{"formula": "N diffusion along the coincidence interface of Cu(111) with Ru(0001)", "case": "matched at 13:12 surface cells, rotated by 16.1°, Ru strained by -2.7% and -2.7%", "xc": "DFT-PBEsol", "remark": "the same calculation in r2SCAN missed its lab check; an idealized interface", "ΔE(N_i) relative to the most stable N state there [eV]": 0.00}
{"formula": "WN", "sg": "Pm-3m", "case": "dissolved Rh, rich limits set by the pure elements or spontaneous vacancies, ignoring other compounds", "xc": "optB86b-vdW on r2SCAN geometries", "remark": "not checked against measurements", "activation energy for interstitial diffusion at equilibrium under W-rich conditions, referenced to the most stable site [eV]": 4.96, "activation energy for interstitial diffusion at equilibrium under N-rich conditions, referenced to the most stable site [eV]": 6.05}
{"formula": "hydroxylated α-Al2O3(0001), with 15.3 bridging OH per nm²", "case": "reaction Fe(CO)5 → Fe(CO)4* + CO (neutral ligand's displacement), 1.37 nm² cell", "xc": "rev-vdW-DF2//r2SCAN+rVV10", "remark": "not checked against measurements", "activation barrier from the adsorbed state [eV]": 1.76, "ETS − E(separated reactants) [eV]": 1.29, "backward barrier from the adsorbed products [eV]": 0.74, "energetic span δE, max(Ej − Ei) with state j after state i, desorption included [eV]": 1.76}
{"formula": "bare Ge(100), with buckled dimers (p(2×2))", "case": "band of the symmetric N-C stretch of CH3 bonded to N (the lower in wavenumber of 2 such; one mode per cell) at the reacting site after the step Hf(NMe2)4 → Hf(NMe2)3* + NMe2*, 1.3 nm² cell", "xc": "DFT-PBEsol", "remark": "not checked against measurements; another conformer than in r2SCAN+rVV10; the product may have lower forms", "IR intensity per cell with the field normal to the surface [km/mol]": 2.8}
{"formula": "gas-phase ligand exchange Co(acac)2 + Si2H6 → CoH(acac) + CH3C(O)CHC(CH3)OSiH2SiH3", "case": "acac: acetylacetonate", "xc": "ωB97X-D3(BJ)", "length of the reacting Co–O bond in the first reactant [Å]": 1.95, "Mayer bond order (MBO) of the reactive Co–O bond in the first reactant": 0.97, "Hirshfeld charge q_Co in reactant 1 [e]": 0.43, "R_Si–H (reacting bond in reactant 2) [Å]": 1.49, "Mayer bond order of the reacting Si-H bond in the second reactant": 0.95, "net atomic charge of the reacting Si in reactant 2 by Hirshfeld partitioning [e]": 0.2}
{"formula": "low-k OSG Si-O scission by 2 HF (aqueous, cluster model Si(CH3)(OH)2-OSi(OH)3)", "case": "1 M pre-complexed etchant, +3 explicit H2O, associative route", "xc": "r2SCAN-D4/SMD//B3LYP-D4", "remark": "this method missed its lab check", "Gibbs free energy of the reactant complex relative to the separated reactants at 25 °C [kJ/mol]": 7.1, "G_rel of the 1st TS (forming Si–F bond, 25 °C, zero at separated reactants) [kJ/mol]": 62.9, "G(adduct intermediate) − G(separated reactants) at 25 °C [kJ/mol]": 48.6, "free energy of the product complex with respect to the isolated reactants at 25 °C [kJ/mol]": 0.8}
{"formula": "amorphous In-Ga oxide (In:Ga = 1:2)", "case": "In atom (bonded to 5 O; 2.55 Å from the defect) at an O vacancy holding one H (charge +1; as H on metal; the missing O was bonded to 3 Ga; nearest metals Ga at 1.6 Å, Ga at 2.8 Å, Ga at 2.9 Å, In at 3.1 Å and Ga at 3.5 Å)", "xc": "LAK on r2SCAN geometries", "remark": "such values missed their lab check, which had only other elements; a learned potential made the glass", "¹¹⁵In NMR quadrupolar coupling parameter C_Q [MHz]": 332}
{"formula": "beta-Si3N4", "sg": "P63/m", "case": "Se on N's site, charge -2, spin 1/2, on the N site with 3 Si at a mean 1.74 Å, about C1 symmetry, nucleus: Se with 3 Si at 2.33 to 2.75 Å, part of the defect, 2.33 Å from the atom with the most spin", "xc": "r2SCAN on HSE06 geometries", "remark": "this charge is never the stable one", "net spin within the atom's Voronoi cell [electrons]": 0.134}
{"formula": "HfF4(100)", "case": "ligand transfer F* + SiCl4 → Cl* + SiFCl3, which hands Cl to a top Hf atom (originally bonded to 6 F; already with 2 Cl in place of as many F), 1.52 nm² cell", "xc": "r2SCAN+rVV10", "Bader charge of the reacting Hf atom at the transition state [e]": 2.74, "Bader charge of the reacting F atom at the transition state [e]": -0.84, "Bader charge of the reacting Si atom at the transition state [e]": 3.02, "Bader charge of the reacting Cl atom at the transition state [e]": -0.67}
{"formula": "Si0.5Ge0.5(100), with OH on each dimer's Si and H on its Ge, on alternate sides of the row", "case": "Ru atom (in O3Ru; bonded to 3 O, and to Ge of the surface) of reacted RuO4 (split into O2Ru (on Ge and Si), O (on Si) and O (on Ge and Si)), coverage 0.82 per nm²", "xc": "HSE06 ΔSCF on r2SCAN+rVV10 geometries", "remark": "its lab check passed, but had no case like this; one random arrangement of the alloy; its calibration, in a metal, may not carry over; other products may be lower; less sure, as electrons probably drifted into a level that the hole pulls down; less sure for a transition metal in a compound", "Ru 3d5/2 BE (vs. E_vac of the adsorbate-free surface, one-point calibration to experiment) [eV]": 286.24}
{"formula": "monoclinic gallia", "case": "palladium replacing gallium (Pd_Ga), charge -1, spin 1, on the Ga site with 6 O at a mean 2.00 Å, about Cs symmetry, nucleus: Ga with 6 O at 1.95 to 2.10 Å, 3.1 Å from the atom with the most spin, mean of 2 alike", "xc": "DFT-HSE06", "remark": "the isotropic part lacks core polarization", "isotropic hyperfine parameter a(⁶⁹Ga) [MHz]": -9.57, "⁶⁹Ga anisotropic hyperfine parameter b (A∥ = a + 2b) [MHz]": 0.35}
{"formula": "the gas-phase abstraction TaH3Cp2 + Br → TaH2Cp2 + HBr", "xc": "r2SCAN-D4//ωB97X-D3(BJ)", "remark": "the same calculation in ωB97M-V missed its lab check on transition metals' reaction enthalpies; strong spin-orbit coupling is left out", "298 K reaction enthalpy [kJ/mol]": -104.9}
{"formula": "ruthenium metal", "sg": "P6_3/mmc, hexagonal", "case": "unsupported 0.68-nm-thick nanosheet with (11-20) faces, made, thickness: 5 atomic layers, top-side adsorbate: ordered F at 5 atoms/nm², temperature: 300 K, transport direction: [1-100]", "xc": "DFT-r2SCAN", "remark": "not checked against measurements; magnetic here, unlike the bulk, perhaps spuriously; functionals differ widely on its moments", "ballistic conductance per unit width [G₀/nm]": 5.52, "G_ballistic/A [×10¹⁵ S/m²]": 0.631, "ballistic conductance per unit area normalised by its bulk value": 0.449, "conductivity normalised by its bulk value at the same constant τ": 0.142, "majority-spin fraction of the ballistic conductance [%]": 52, "ballistic conductance ratio G/G_clean (same crystallographic direction)": 0.909}
{"formula": "α-quartz SiO2(0001) slab with 9.7 F per nm², in which 2.1 O per nm² had each been exchanged for 2 F", "case": "1.44 nm² slab cell", "xc": "rev-vdW-DF2//r2SCAN+rVV10", "ΔV_vac relative to the unmodified surface, referenced to the bulk-like potential in the slab interior [eV]": 0.02}
{"formula": "In-Zn-O in the amorphous phase (In:Zn at. ratio 1:5)", "case": "O atom (bonded to 4 Zn; 3.86 Å from the defect) at an O vacancy with one H 3.5 Å away (charge -1; as H on metal; the missing O was bonded to 1 In and 3 Zn; the metals nearest to the vacant site are In at 1.6 Å, Zn at 1.9 Å, Zn at 2.6 Å, Zn at 2.6 Å and Zn at 3.0 Å)", "xc": "DFT-r2SCAN", "remark": "not checked against measurements; a learned potential made the glass; metals trap two of the electrons, and in HSE06 such forms are almost never as stable as charge +1; includes a lasting rearrangement of the glass; without the cell's charged background, about 0.2 eV higher per unit of positive charge; with the core hole its sign may differ", "initial-state ΔBE(O 1s) vs. the O mean in the defect-free film [eV]": 0.20, "O 1s binding energy shift in the initial-state approximation, relative to the same atom without the defect [eV]": 0.16}
{"formula": "O vacancy with added S near the interface of monoclinic HfO2(001) on amorphous SiO2", "case": "defect depth 0.2 Å from interface 1, host m-HfO2", "xc": "DFT-r2SCAN", "remark": "one site in one model; the defect moves or rebonds away from this site; includes a wider rearrangement of the stack; not checked against measurements", "binding energy of S relative to a free S atom (positive if bound), charge state +2 before and after binding [eV]": 1.68, "binding energy of S relative to a free S atom (positive if bound), charge state +1 before and after binding [eV]": 4.41, "binding energy (positive if bound) relative to a free S atom (Fermi level at the VBM of monoclinic HfO2) [eV]": 1.68}
{"formula": "non-plasma ALD of iridium on (211)-oriented iridium with HCOOH dosed after each (MeCp)Ir(CHD) pulse", "case": "doses: 10 Pa for 2 s then 100 Pa for 10 s, with 5 s purges, chd: 1,3-cyclohexadiene", "xc": "a mean-field microkinetic model on rev-vdW-DF2 (worse than guessing on published processes)", "remark": "this model missed its lab check; every site acts as a step edge in the model; the precursor already loosens a ligand as it lands; the model has no sink for the precursor's carbon, so any that stays limits growth; by-products leave only because the model's crowding weakens their binding; self-limited growth, with solid C favoured; growth that counts as self-limited may still rise with the dose", "net Ir deposition per ALD cycle at 300 °C [atoms/nm²]": 1.7}
{"formula": "In-Zn-O in the amorphous phase (In:Zn at. ratio 1:3)", "case": "In atom (bonded to 6 O; 3.34 Å from the defect) at an O vacancy with one H 2.1 Å away (charge -1; as H on metal; the missing O was bonded to 2 In and 2 Zn; the metals nearest to the vacant site are Zn at 1.7 Å, In at 2.0 Å, Zn at 2.3 Å, In at 2.6 Å and Zn at 2.6 Å)", "xc": "LAK on r2SCAN geometries", "remark": "such values missed their lab check, which had only other elements; a learned potential made the glass; it may ionize in a larger cell; metals trap two of the electrons, and in HSE06 such forms are almost never as stable as charge +1", "¹¹⁵In NMR quadrupolar coupling parameter C_Q [MHz]": 131}
{"formula": "rhombohedral perovskite lanthanum aluminum oxide", "case": "nitrogen replacing oxygen (N_O), charge +3, C1 symmetry, local vibrational mode: the highest of 3 found about its light atoms", "xc": "HSE06 at r2SCAN's lattice", "remark": "its lab check passed, but had no case like this", "vibrational frequency in the harmonic approximation [1/cm]": 967}
{"formula": "hydroxylated monoclinic HfO2(-111), with 2.3 terminal OH, 2.3 bridging OH and 2.3 H2O per nm²", "case": "Cl atom (in Cl3Si; bonded to Si, and to Hf of the surface; one of 2 alike) of reacted SiCl4 (split into Cl3Si (on Hf and O) and Cl (with no bond to the surface)), coverage 0.76 per nm²", "xc": "r2SCAN on r2SCAN+rVV10 geometries", "remark": "other products may be lower", "ground-state Bader charge of Cl [e]": -0.73, "Bader charge on Cl in the core-hole state, including the charge of the hole [e]": -0.01, "screening electrons gained by the adsorbate with the core hole (Bader count, which overstates charge transfer)": 0.19, "initial-state ΔBE(Cl 2p3/2) range across like atoms (max − min) [eV]": 0.14}
{"formula": "oxidation of the Ge-Ge bond of cluster-model germanium, Ge(GeH3)3-GeH3, by H2O2 with added NH3 in water", "case": "one-step oxidation by 1 molar preassociated etchant with 3 added explicit waters", "xc": "LC-ωPBE-D3(BJ)/SMD//B3LYP-D4", "remark": "this method missed its lab check; ωB97M-V's barriers for Ge and SiGe are far above those from measured etch rates", "Gibbs free energy barrier at 25 °C (largest rise from the reactants or any preceding minimum) [kJ/mol]": 164.3, "log10 of the Eyring rate constant per bond (s⁻¹) at 25 °C and 1 M preassociated etchant": -16.0}
{"formula": "non-crystalline In–Ga–Zn oxide with [In]:[Ga]:[Zn] = 1:4:1", "case": "O atom (bonded to 3 Ga; 3.36 Å from the defect) at an O vacancy with one H 2.0 Å away (charge -1; as H on metal; the missing O was bonded to 1 In and 2 Ga; the metals nearest to the vacant site are Ga at 1.5 Å, In at 1.6 Å, Ga at 2.3 Å, Ga at 3.3 Å and Zn at 3.6 Å)", "xc": "DFT-r2SCAN", "remark": "such values missed their lab check; a learned potential made the glass; metals trap two of the electrons, and in HSE06 such forms are almost never as stable as charge +1", "¹⁷O quadrupole coupling C_Q (eQV_zz/h) [MHz]": 5.43, "quadrupolar asymmetry parameter ηQ": 0.30}
{"formula": "the reaction CH3CH(CH3)NCHCHNC(CH3)CH3* → CH3CH(CH3)NCHCNC(CH3)CH3* + H* on Ni(111)", "xc": "RPBE//rev-vdW-DF2", "remark": "not checked against measurements", "reaction energy for separately adsorbed reactants and products [eV]": -0.21}
{"formula": "H-passivated Si(111) surface with one H per top-layer Si", "case": "ordered monolayer of the alkene C8H3F5 (Si-H* + R-CH=CH2 → Si-CH2CH2R*, R = pentafluorophenyl), Γ = 2.61 molecules nm⁻², 1/cell", "xc": "rev-vdW-DF2", "remark": "this kind of calculation missed its lab check", "height of the monolayer's topmost atom above that of the uncoated surface, excluding hydrogen atoms [Å]": 8.2}